Calculated properties

[r2SCAN+rVV10] short-circuited Ag(111)/Hf₀.₅Zr₀.₅O₂(001)/Ag(111) capacitor with a polar Pca2_1 film, 8 cation planes thick, ordered alloy, fcc Ag strained to fit the film, abrupt single-domain model, polarization counted from cubic fluorite, polarized from bottom to top, with one O moved from the film's outermost layer into the electrode at the bottom interface, one per 79 Å², neutral cell, planes counted from the interface that the polarization points away from (remark: not checked against measurements): DOS at the Fermi level in cation layer 7 = 0.0048 per eV per cation, DOS at the Fermi level in cation layer 8 = 0.094 per eV per cation
[DD-r2SCAN] zinc-blende boron arsenide, As-on-B antisite defect (AsB), spin magnetic moments of 1 and 0 μB in charge states +1 and 0, respectively: (+/0) defect level above the top of the valence band = 1.28 eV, (+/0) defect level below the bottom of the conduction band = 0.60 eV
[CCSD(T)//ωB97X-D3(BJ)] the gas-phase ligand exchange IrCl3 + SiH2I2 → IrCl2I + SiH2ClI (remark: not checked against measurements; strong spin-orbit coupling is left out): heat of reaction ΔH at 298 K = -73.1 kJ mol⁻¹
[PBEsol ΔSCF on r2SCAN+rVV10 geometries] fully oxygen-covered TiN(111), with the O adatoms extending the N sublattice and a third of them carrying H, C atom (in CHF2; bonded to H and 2 F, and to O of the surface) of reacted CF2 (turned into CHF2 (with H from the slab, on O)), coverage 1.08 × 10¹⁴ cm⁻² (remark: not checked against measurements; an idealized termination; other products may be lower): C 1s BE shift from C with 2 bonded F neighbors in CF₂ vapor (WF of the adsorbate-free surface added) = -3.40 eV
[rev-vdW-DF2//r2SCAN+rVV10] N-covered Ir(100) at a coverage of 0.9 N atoms/nm², starting from the clean surface, reaction NH3(g) → N(surface) + 3/2 H2(g), in-plane supercell area: 1.18 nm2 (remark: r2SCAN+rVV10 missed its lab check): coverage-averaged reaction energy, 0 → this coverage = 0.64 eV
[HSE06 on r2SCAN+rVV10 geometries] polar orthorhombic (Pca21) HfO2 with Ba on 6.25% of the cation sites and Mo on 6.25% of the cation sites, stress-free, one quasi-random Hf28Ba2Mo2O64 cell, uniform polarization reversal with oxygen crossing the cation planes, through Pbcm (remark: not checked against measurements): activation barrier for ferroelectric switching = 152.5 meV per formula unit
[HSE06 on r2SCAN+rVV10 geometries] polar o-HfO₂ with 12.5% of the cations replaced by Sc and 3.12% of the O sites left vacant as compensation, (111)-oriented film at -2% epitaxial strain, biaxial, one Hf₂₈Sc₄O₆₂ special quasirandom structure, uniform switching through the t-phase (remark: includes an atom's hop to another site; the tetragonal structure is distorted): computed energy gap (at the transition state) = 5.53 eV
[HSE06 on r2SCAN geometries] indium zinc oxide (amorphous, 1 In per 5 Zn), O atom (bonded to 4 Zn; 2.65 Å from the defect) at an O vacancy (charge 0; the missing O was bonded to 1 In and 3 Zn; nearest metals Zn at 1.3 Å, Zn at 1.5 Å, Zn at 2.1 Å, In at 2.6 Å and In at 3.4 Å) (remark: such values missed their lab check; a learned potential made the glass; includes a lasting rearrangement of the glass): ¹⁷O quadrupolar coupling constant C_Q = -2.23 MHz
[HSE06-D3(BJ)//r2SCAN+rVV10 with a ωB97M-V cluster correction] (101) surface of α-cristobalite SiO₂ with 4.9 Q³ silanols per nm², reaction O-As(NMe2)2* + H2O → O-As(NMe2)(OH)* + HNMe2 (co-reactant's ligand exchange; following O-H* + As(NMe2)3 → O-As(NMe2)2* + HNMe2; the grafted As is bonded to one O of the surface), computational cell spanning 1.63 nm^2 (remark: r2SCAN+rVV10 missed its lab check on barriers): intrinsic activation energy (adsorbed state to transition state) = 1.18 eV, saddle-point energy relative to the reactant asymptote = 0.45 eV, activation barrier for the reverse reaction, starting from the adsorbed products = 0.05 eV
[HSE06 ΔSCF on r2SCAN+rVV10 geometries] hydroxylated α-Al2O3(0001), with 15.3 bridging OH per nm², surface O atom (bonded to 2 Al, and to Zr of the adsorbate; level with the adsorbate-free surface's top heavy atom; one of 3 alike) beside the adsorbed product of the step O-H* + (O)2ZrCl2* → (O)3ZrCl* + HCl (earlier: ZrCl4 binds at O-H and loses Cl as HCl, then the grafted group loses Cl as HCl to another O-H), coverage 0.73 per nm² (remark: its lab check passed, but had no case like this; the product may have lower forms): binding energy Eb of the oxygen 1s level with respect to the vacuum level of the surface without adsorbates (calibrated to one measured line) = 534.23 eV, O 1s CLS relative to the substrate component = 0.07 eV
[PBEsol on HSE06 geometries] wurtzite GaN (P63mc), Li on Ga's site next to O on N's site, charge +1, spin 1, about C1 symmetry, nucleus: Ga with 4 N at 1.93 to 1.95 Å, 1.95 Å from the atom with the most spin, the 3rd highest in isotropic coupling's size of 3 such (remark: the isotropic part lacks core polarization): A_iso(⁶⁹Ga) = -33.9 MHz, Ga-69 dipolar hyperfine constant A_dip (A∥ = A_iso + 2A_dip) = 1.05 MHz
[PBE0-D3(BJ)//ωB97X-D3(BJ)] exchange reaction WBr₅(g) + TiCl₄(g) → WBr₄Cl(g) + TiBrCl₃(g) (remark: not checked against measurements; strong spin-orbit coupling is left out): H(TS) − H(separated reactants) at 298 K, doublet path, step 2 of 2 = -21.3 kJ mol⁻¹
[r2SCAN+rVV10] wurtzite Ga₀.₆₇Sc₀.₃₃N(0001) film sandwiched between Zr-terminated ZrN(111) electrodes under short-circuit conditions, monodomain film with 8 cation planes, chemically ordered with the minority cation in zigzag chains, lattice mismatch taken up by straining the rocksalt ZrN (remark: not checked against measurements; an interface reacted; carriers spilled into the film in r2SCAN+rVV10, so barriers and fields reflect a pinned band edge, not the interface): out-of-plane polarization at the film center normalized to the bulk value = 106 %
[r2SCAN with half a core hole] amorphous indium gallium zinc oxide with an atomic ratio of In:Ga:Zn = 1:3:6, O atom (neighbours Ga at 1.81 Å (which has 4 O), Zn at 1.96 Å (5 O), In at 2.11 Å (6 O)), defect-free quenched configuration #6, spectral broadening 1 eV, measured ZnO peak used as the energy calibration standard (remark: such values missed their lab check; a learned potential made the glass): O K-edge onset energy (σ = 0.25 Mb) = 532.11 eV, normalized first moment of the O K-edge XAS spectrum over 528–548 eV = 538.72 eV, energy of the 1st of 3 peaks in the oxygen K-edge X-ray absorption spectrum = 536.2 eV, O K-edge XAS peak position (peak 2 of 3) = 539.4 eV, energy of the 3rd of 3 absorption maxima at the oxygen K edge = 544.5 eV
[r2SCAN+rVV10] adsorbate-free diamond(001)-2×1, neutral Ge atom on C's site, 1.01 nm² simulation cell (remark: this method missed its lab check): layer-9-to-layer-4 segregation energy, inter-row position, negative values favour segregation = -1.81 eV, ΔE(9→4) under a dimer row, negative when favorable = 1.29 eV, ΔE_seg (L9 → L6), <0 favourable = -0.08 eV
[r2SCAN on HSE06 geometries] hexagonal lanthanum oxide (P-3m1, #164), Y–H defect pair (Y_La–Hᵢ), charge 0, spin 1/2, about Cs symmetry, nucleus: La with 7 O at 2.35 to 2.74 Å, 4.81 Å from the atom with the most spin, mean of 2 alike (remark: this charge is never the stable one): local spin population from Voronoi analysis = 0.004 electrons
[LAK on r2SCAN geometries] amorphous In-Zn oxide (In:Zn = 2:1), O atom (bonded to 2 In and 2 Zn at 1.88 to 2.24 Å), defect-free, quenched sample 7 (remark: such values missed their lab check; a learned potential made the glass): ¹⁷O quadrupolar coupling constant C_Q = -1.24 MHz
[DFT-PBEsol] scandium trialuminide (Pm-3m, #221), tungsten atoms randomly occupying aluminum lattice sites, c = 2.9/100 per lattice site, or 4% relative to Al sites only: atomic RMSD from ideal lattice sites = 0.05 Å, largest principal strain against the perfect crystal at equal volume, in any cell, uncertain by up to 2 points = 0.3 %
[r2SCAN with semicore states] indium zinc oxide (amorphous, 1 In per 3 Zn), O atom (bonded to 1 In and 3 Zn at 1.95 to 2.12 Å) (the higher in coupling of 2 such), pristine structure from quench run 6 (remark: such values missed their lab check; a learned potential made the glass): ¹⁷O quadrupolar coupling constant C_Q = 3.07 MHz
[hybrid DFT (HSE06)] zirconium silicate (I4₁/amd, #141), La–H defect pair (La_Zr–Hᵢ), charge +2, spin 1, about C1 symmetry, nucleus: Zr with 8 O at 2.05 to 2.31 Å, 8.31 Å from the atom with the most spin (remark: the defect's images may have set the spin's place; the isotropic part lacks core polarization): ⁹¹Zr anisotropic hyperfine coupling constant b (A∥ = a + 2b) = -0.23 MHz
[DFT-PBEsol] Y-Ta co-doped Pbcn HfO₂ (6.25 cat.% Y, 6.25 cat.% Ta), epitaxially strained to the (001) plane of the polar phase at 0% biaxial strain, in its own lowest-energy orientation, single Hf₂₈Y₂Ta₂O₆₄ SQS (remark: not checked against measurements): film energy relative to the polar orthorhombic phase (Pca2_1) film = 73.1 meV per formula unit
[harmonic transition-state theory on rev-vdW-DF2] the reaction Mo(CH2CHCH2)Cp(CO)2* + O* → MoCp(CO)2* + CH2CH(CH2)O* on Mo(110) precovered with 9.1 O per nm², 1.75 nm² cell (remark: this method missed its lab check on clean surfaces' barriers; the barrier may be too high, as the path starts above the reactants' lowest state; the layer rearranges into a higher form than its reference, and a lower one may exist; the barrier may be too low, as DFT didn't follow the whole path; DFT didn't follow the whole path; may be too fast, as any rise to the separated fragments isn't counted): log10 of the site-normalized forward rate constant in s⁻¹ at unit coverages, 200 °C = -9.1, log10 of the site-normalized forward rate constant in s⁻¹ at unit coverages, 300 °C = -5.3, log10 of the site-normalized forward rate constant in s⁻¹ at unit coverages, 400 °C = -2.7
[DFT (r2SCAN)] tungsten carbide (P-6m2, #187), WC-type, (10-10)[0001] shear, other stress components relaxed: minimum eigenvalue of the acoustic tensor at 14% shear strain = 47.2 GPa
[HSE06 on r2SCAN+rVV10 geometries] free-standing (001) slab of monoclinic (P21/c) Hf₀.₅Zr₀.₅O₂ with 6 cation layers, alternating Hf and Zr planes, 4 H₂O adsorbed per 27 Å² cell on each surface (remark: the same calculation in r2SCAN+rVV10 missed its lab check): surface energy per unit area (mean of both faces, relative to the crystal and free H2O at 0 K) = -0.68 J m-2
[DFT (r2SCAN)] amorphous In-Ga-Zn oxide (In:Ga:Zn = 2:1:3), Zn atom (bonded to 4 O; 3.58 Å from the defect) at interstitial H (charge +1; as a hydroxyl; nearest metals Zn at 2.4 Å, Zn at 2.5 Å, In at 2.5 Å, Ga at 2.7 Å and In at 2.7 Å) (remark: such values missed their lab check; a learned potential made the glass; includes a lasting rearrangement of the glass): ⁶⁷Zn NMR quadrupolar coupling parameter C_Q = 12.2 MHz, asymmetry parameter η of the electric field gradient tensor = 0.34
[DD-r2SCAN] wurtzite AlN (P63mc), Sb on N's site, net spin 3 μB at charge +3 and 2 μB at charge +2 (remark: the spin is unsure; such values missed their lab check): Franck–Condon shift dFC in charge state +3, from the geometry of charge state +2 = 0.68 eV, S (q = +3, from the q = +2 geometry) = 13, energy of the effective phonon mode at charge +3, 1D configuration coordinate for the +3/+2 transition = 41 meV, Franck–Condon shift dFC in charge state +2, from the geometry of charge state +3 = 0.73 eV, S (q = +2, from the q = +3 geometry) = 14, energy of the effective phonon mode at charge +2, 1D configuration coordinate for the +3/+2 transition = 44 meV
[rev-vdW-DF2//r2SCAN+rVV10] Si(100)-(2×1), with one Br on each dimer atom, etch step (*Si)2(*SiBr)SiBr + H2O(g) → (*Si)2SiBr(OH) + *SiHBr (H2O breaking the Si-Si dimer bond), 1.18 nm² cell (remark: not checked against measurements): adsorption energy E_ads before reaction (negative = exothermic) = -0.27 eV
[hybrid DFT (HSE06)] 4H-SiC (P63mc), Pt on Si's site, 4H polytype, charge -1, spin 3/2, on the hexagonal site of Si, about C3v symmetry, nucleus: C with 3 Si at 1.84 Å and 1 Pt at 2.07 Å, 2.07 Å from the atom with the most spin, mean of 3 alike: ¹³C Fermi contact term a = 8.96 MHz, dipolar part of the ¹³C hyperfine interaction, (A∥ − A_iso)/2 = 6.48 MHz, local spin population from Voronoi analysis = 0.281 electrons, s contribution to the site's PAW-sphere spin magnetisation = 0.008 electrons, p contribution to the site's PAW-sphere spin magnetisation = 0.134 electrons
[hybrid DFT (HSE06)] an O vacancy with added 2 H near the interface of SiO2 on the polar faces of 4H-SiC (model 3), 0.8 Å into the amorphous SiO2 from interface 1, the Si face, (0001), of 4H-SiC against SiO2 (remark: one site in one model; a metastable level; this method missed its lab check): E(+2/+1) − EV in terms of the 4H-SiC valence band edge = 1.38 eV, E(+1/0) − EV in terms of the 4H-SiC valence band edge = 0.36 eV
[r2SCAN-D4//ωB97X-D3(BJ)] product complex for the gas-phase protonolysis reaction TaH(CH₃O)₄ + H₂ → TaH₂(CH₃O)₃ + CH₃OH, in the singlet electronic state (remark: not checked against measurements): H − H(separated reactants) at 298 K = 94.0 kJ mol⁻¹
[RPBE//rev-vdW-DF2] reaction IrF6* → IrF5* + F* on Si-terminated IrSi(011) (axes b < a < c) precovered with 3.8 N(CH3)2 per nm², periodic surface cell of 1.57 square nanometres (remark: the layer rearranges into a higher form than its reference, and a lower one may exist): forward activation barrier from the adsorbed reactant = 0.73 eV
[rev-vdW-DF2//r2SCAN+rVV10] hydrogen-passivated Si₀.₅Ge₀.₅(100)-2×1 surface with a single H bonded to every dimer atom, etch step H2O2(g) → H2O (near the surface, with no covalent bond to it) + O (on a further Ge and its neighbour Ge), with the surface's Ge-Ge and Ge-Ge parted (the first reaction of H2O2 near the Ge-Ge back bond of (*Ge)(*Si)(*SiH)GeH), near the site: one Ge that starts bonded to Si at 2.38, Ge at 2.44, Ge at 2.44 and Ge at 2.46 Å, 1.22 nm² cell (remark: r2SCAN+rVV10 missed its lab check on barriers; another bond may react more easily; one random arrangement of the alloy): barrier height ΔE‡ above the adsorbed pre-reaction complex = 0.53 eV, saddle-point energy relative to the separated-reactant asymptote = 0.26 eV, Ea,rev = 1.90 eV, overall reaction barrier, taken as the greatest climb from any state to one after it = 0.53 eV